DFT results

crystal	symmetry	system	theory	remark	result
Pd2Ni(110) surface	#71	10.8 Å thin film	GGA-PBEsol	-	surface energy 1.76 J/m²
K2TlInO4	#10	Cd dopant on a Tl site (CdTl), 1 of 6 replaced	HSE	-	calculated width of the largest electronic gap close to EF 1.677 eV; calculated ε(lowest unoccupied) − ε(highest occupied) 0.775 eV; total magnetic moment per cell 1 μB; maximum local spin moment 0.252 μB
LaMn2GeSi	I4mm	(100) surface, 8.0 Å film	HSE	doubtful	E_vac − EF 3.78 eV
Ti3MoCu2(110) surface	#123	8.9 Å thin film	GGA-PBEsol	-	surface energy 2.15 J/m²
AgCu8(10-11) surface	#148	7.6 Å thin film	GGA-PBEsol	-	calculated band gap 0.00 eV
Ti4Co(100) surface	#87	14.0 Å thin film	HSE	-	E_vac − EF 3.71 eV
KOsOBr4	#12	sheet, 1 ML	r2SCAN+D3(BJ)	-	cleavage energy Ecl 0.25 J/m²
Fe2Rh8Zn2SnPb3	#139	-	MACE-MPA-0 (machine-learned potential)	-	bulk modulus B0 156 GPa